DFT results

CoPd2PtTe6 in R-3, No. 148, P = 1.5 GPa
functional: HSE
theoretical band gap: 0.00 eV

C9H5N in P-1, No. 2, P = 2 GPa
functional: r²SCAN+D3(BJ)
theoretical band gap: 2.99 eV

Hf2Rh2GaAl in P-6m2, No. 187, at the lattice parameters of Ti2Rh2GaAl
functional: optB88-vdW
theoretical band gap: 0.00 eV

indium monoselenide in P4_12_12, No. 92
functional: HSE
theoretical band gap: 2.32 eV
expt.: InSe (phase not stated): band gap = 1.19 eV (single crystal, 293 K)